Simulation summary

## amorphous SiO2 surface at a coverage of 4.1 OH per nm², C atom (in a molecule with no bond to the surface; bonded to 3 H and C; C-C 1.50 Å; one of 2 alike) of intact adsorbed (2,4-dimethylpentadienyl)(ethylcyclopentadienyl)ruthenium, coverage 0.69 per nm²
HSE06 ΔSCF on r2SCAN+rVV10 geometries results
remark: its lab check passed, but had no case like this; one small patch, and a learned potential made the glass; the surface is metastable, as it has a lower form
C 1s XPS binding energy referred to the vacuum level of the surface before adsorption and calibrated to a single measured peak: 290.39 eV

## (-111)-oriented monoclinic ZrO2 after surface hydroxylation (4.5 × 10¹⁴ OH/cm² in bridging sites), C atom (in C5H7O2; bonded to 3 H and C; one of 2 alike) of reacted acetylacetone (enol) (split into C5H7O2 (on Zr) and H (on O)), coverage 0.75 per nm²
HSE06 ΔSCF on r2SCAN+rVV10 geometries results
remark: its lab check passed, but had no case like this; other products may be lower
C 1s XPS binding energy referred to the vacuum level of the surface before adsorption and calibrated to a single measured peak: 289.91 eV

## bare Ge(100) in the p(2×2) buckled-dimer reconstruction, C atom (in C3H8N; bonded to 3 H and N) of the adsorbed product of the step Hf(NEtMe)4 → Hf(NEtMe)3* + NEtMe*, coverage 0.78 per nm²
HSE06 ΔSCF on r2SCAN+rVV10 geometries results
remark: its lab check passed, but had no case like this; the product may have lower forms
C 1s XPS binding energy referred to the vacuum level of the surface before adsorption and calibrated to a single measured peak: 290.13 eV

## pristine molybdenum (110) substrate, C atom (in CH3; bonded to 3 H, and to 3 Mo of the surface) of reacted SiMe3(NMe2) (split into C4H12NSi (on Mo) and CH3 (on Mo)), coverage 0.89 per nm²
PBEsol ΔSCF on r2SCAN+rVV10 geometries results
remark: its lab check passed, but had no case like this; other products may be lower
Fermi-referenced C 1s XPS binding energy calibrated to a single measured peak: 284.37 eV

## gaseous (2,4-dimethylpentadienyl)(ethylcyclopentadienyl)ruthenium (Ru(EtCp)(dmpd)), C atom (bonded to 3 C and Ru; C-C 1.43 to 1.50 Å, C-Ru 2.15 Å; one of 2 alike), isolated molecule
PBEsol ΔSCF on r2SCAN+rVV10 geometries results
remark: its lab check passed, but lacked some of these elements
C 1s core ionization energy (vacuum-level reference, calibrated using one measured peak): 290.35 eV
ΔEB(C 1s) relative to C bound to 4 H in CH4(g): -0.49 eV

## β-Si3N4(0001) with 6.0 NH2 and 6.0 NH per nm², C atom (in C7H13HfN2; bonded to H, 2 C and Hf; one of 5 alike) of the adsorbed product of the step N-Hf(C5H5)(NMe2)2* + NH3 → N-Hf(C5H5)(NH2)(NMe2)* + HNMe2 (earlier: HfCp(NMe2)3 binds at N-H and loses NMe2 as HNMe2), coverage 0.67 per nm²
HSE06 ΔSCF on r2SCAN+rVV10 geometries results
remark: its lab check passed, but had no case like this; the product may have lower forms
C 1s XPS binding energy referred to the vacuum level of the surface before adsorption and calibrated to a single measured peak: 289.07 eV

## Ru(0001)-p(2×2)-O (θ = 1/4, hcp sites), C atom (in C2H5Zn; bonded to 2 H, C and Zn) of the adsorbed product of the step ZnEt2 → ZnEt* + Et*, coverage 0.99 per nm²
r2SCAN ΔSCF on r2SCAN+rVV10 geometries results
remark: its lab check passed, but had no case like this; the product may have lower forms
Fermi-referenced C 1s XPS binding energy calibrated to a single measured peak: 283.17 eV

## hydroxylated (-111) surface of monoclinic HfO2 with 2.3 terminal and 2.3 bridging OH groups per nm², C atom (in C5H7O2; bonded to H and 2 C) of reacted acetylacetone (enol) (split into C5H7O2 (on Hf) and H (on O)), coverage 0.76 per nm²
HSE06 ΔSCF on r2SCAN+rVV10 geometries results
remark: its lab check passed, but had no case like this; other products may be lower
C 1s XPS binding energy referred to the vacuum level of the surface before adsorption and calibrated to a single measured peak: 289.54 eV

## pristine rhodium (111) substrate, C atom (bonded to H and 2 C, and to Rh of the surface; one of 6 alike) of intact adsorbed benzene, coverage 1.01 per nm²
RPBE ΔSCF on r2SCAN+rVV10 geometries results
remark: its lab check passed, but had no case like this
Fermi-referenced C 1s XPS binding energy calibrated to a single measured peak: 284.30 eV

## pristine iridium (111) substrate, C atom (bonded to 3 H and N; one of 8 alike) of intact adsorbed Zr(NMe2)4, coverage 0.98 per nm²
PBEsol ΔSCF on r2SCAN+rVV10 geometries results
remark: its lab check passed, but had no case like this
Fermi-referenced C 1s XPS binding energy calibrated to a single measured peak: 284.62 eV

## Si(100)-(2×1), with one F on each dimer atom, C atom (in C2H6Ga; bonded to 3 H and Ga; one of 2 alike) of reacted GaMe3 (split into C2H6Ga (on Si) and CH3 (on Si)), coverage 0.85 per nm²
PBEsol ΔSCF on r2SCAN+rVV10 geometries results
remark: its lab check passed, but had no case like this; other products may be lower
C 1s XPS binding energy referred to the vacuum level of the surface before adsorption and calibrated to a single measured peak: 289.37 eV

## bare (101) surface of anatase TiO2, C atom (in C3H9Si; bonded to 3 H and Si; one of 3 alike) of reacted SiMe3Cl (split into C3H9Si (on O) and Cl (on Ti)), coverage 0.86 per nm²
HSE06 ΔSCF on r2SCAN+rVV10 geometries results
remark: its lab check passed, but had no case like this; other products may be lower
C 1s XPS binding energy referred to the vacuum level of the surface before adsorption and calibrated to a single measured peak: 289.37 eV